Simulation summary

Zr3AlC2 MAX phase (P6_3/mmc, no. 194) by r²SCAN+rVV10 → work of adhesion to Ru(0001) by r2SCAN+rVV10 5.11 J/m²
Nb2SnC MAX phase (P63/mmc), partner: Ru(0001) by r²SCAN+rVV10 → work of adhesion to Ru(0001) by r2SCAN+rVV10 5.60 J/m²
Nb3AlC2 (P63/mmc) by r²SCAN+rVV10 → work of adhesion to Ru(0001) by r2SCAN+rVV10 5.69 J/m², wetting ratio with Ru(0001) by r2SCAN+rVV10 0.883
La3Ni6Zn5 (Immm) by r²SCAN+rVV10 → work of adhesion to Ru(0001) by r2SCAN+rVV10 3.04 J/m², energy of the interface with Ru(0001) by r2SCAN+rVV10 1.42 J/m², wetting ratio with Ru(0001) by r2SCAN+rVV10 0.471